Simulation summary

[r2SCAN] amorphous In-Ga-Zn oxide (In:Ga:Zn = 1:1:2), O atom (bonded to 1 Ga and 2 Zn; 2.98 Å from the defect) at an O vacancy holding one H (charge +1; as H on metal; the missing O was bonded to 2 Ga and 1 Zn; nearest metals Ga at 1.8 Å, Ga at 2.1 Å, Ga at 3.2 Å, Zn at 3.4 Å and Zn at 3.4 Å) (remark: not checked against measurements; a learned potential made the glass; includes a lasting rearrangement of the glass; without the cell's charged background, about 0.2 eV higher per unit of positive charge; with the core hole its sign may differ): ΔEB(O 1s, initial state) with respect to the pristine-film O average = -0.23 eV, initial-state contribution to the O 1s binding energy shift, referenced to the same atom with no defect present = 0.27 eV
[a mean-field microkinetic model on rev-vdW-DF2 (worse than guessing on published processes)] thermal ALD recipe for Ir on Ir(111) (Ir(Me-amd)(CO)₂ pulse, purge, HCHO pulse, purge), doses: 10 Pa for 2 s then 100 Pa for 10 s, with 5 s purges, Me-amd: N,N'-dimethylacetamidinate (remark: this model missed its lab check; the model has no sink for the precursor's carbon, so any that stays limits growth; by-products leave only because the model's crowding weakens their binding; unlimited, CVD-like growth from an endless supply of gas, with solid C favoured; not yet steady): net growth per cycle (GPC) of Ir at 200 °C = 0.20 atoms/nm²
[r2SCAN + transition-state theory with r2SCAN vibrations] Al₃V (vanadium trialuminide) [I4/mmm], tetragonal D0_22, V excess of 0.2 at.% (remark: this method missed its lab check on diffusion in compounds; a lower path may exist): diffusion activation energy Q of Al in the c direction at 300 °C (net atomic transport, not tracer) = 2.85 eV, log₁₀ of the c-axis Al diffusivity for net mass transport (not the tracer diffusivity) in cm²/s at 100 °C = -39.9, log₁₀ of the c-axis Al diffusivity for net mass transport (not the tracer diffusivity) in cm²/s at 300 °C = -26.6, log₁₀ of the c-axis Al diffusivity for net mass transport (not the tracer diffusivity) in cm²/s at 400 °C = -22.9, D0,c(Al), net-transport diffusivity, not tracer = 0.03 cm²/s, activation volume ΔV* of the net-transport diffusion coefficient of Al along c (not the tracer coefficient) = 1.02 atomic volumes
[rev-vdW-DF2] the reaction CH2CHCHCO* + O* → CHCHCHCO* + OH* on Rh(111) (remark: not checked against measurements): ΔE of reaction with adsorbates at infinite separation = 0.31 eV
[HSE06 on r2SCAN geometries] underdense amorphous InGaZnO₄ of density 4.75 g/cm³, Ga atom (bonded to 4 O; 2.95 Å from the defect) at an O vacancy holding two H (charge 0; as two H on metals; the missing O was bonded to 1 In, 1 Ga and 1 Zn; nearest metals Ga at 2.0 Å, Zn at 2.2 Å, In at 2.2 Å, Ga at 3.0 Å and Zn at 3.7 Å) (remark: such values missed their lab check; a learned potential made the glass): C_Q(⁷¹Ga) = -12.8 MHz
[a collision-limit estimate on r2SCAN-D4//PBE0-D3(BJ)] gas-phase reaction AlCl2(NEt2) → AlCl2 + NEt2 (remark: not checked against measurements): log10 of the upper limit to the high-pressure-limit rate constant (s⁻¹) at 200 °C = -19.3, log10 of the upper limit to the high-pressure-limit rate constant (s⁻¹) at 300 °C = -12.5, log10 of the upper limit to the high-pressure-limit rate constant (s⁻¹) at 400 °C = -7.7
[rev-vdW-DF2] pristine Ru(0001), ordered monolayer of the phosphonic acid C10H6F17O3P (R-PO(OH)2 → RPO3* + H2, R = 1H,1H,2H,2H-perfluorodecyl), Γ = 2.65 molecules nm⁻², 1/cell (remark: this kind of calculation missed its lab check): d_SAM (top uncoated-surface atom to top adsorbate atom, excl. H) = 12.9 Å
[RPBE//rev-vdW-DF2] *HCOOH + *F → *HCOO + *HF on Mo(110) (remark: the top lies below the separated reactants or products): Ea relative to separately adsorbed reactants = 0.38 eV
[PBE0-D3(BJ)//ωB97X-D3(BJ)] gas-phase electron–TaH₂Cl₂ collision process yielding the TaH₂Cl⁺ fragment ion, a neutral Cl atom and 2 free electrons (remark: not checked against measurements): 0 K thermochemical threshold energy = 12.75 eV
[rev-vdW-DF2] the reaction MoO(OH)Cl2* + H* → MoOCl2* + H2O* on Mo/N-terminated β-Mo2N(001) (remark: this method missed its lab check): Ea relative to separately adsorbed reactants = 2.05 eV
[rev-vdW-DF2] CCHCHCO* dissociation into CHCHC* and CO* on Ni(111) (remark: not checked against measurements): ΔE of reaction with adsorbates at infinite separation = -0.67 eV
[RPBE//rev-vdW-DF2] CH₃C(C)CH₂ adspecies on the Al termination of RuAl(100) (remark: the same calculation in rev-vdW-DF2 missed its lab check): formation energy referenced to gas-phase CH₄ and H₂ = 5.11 eV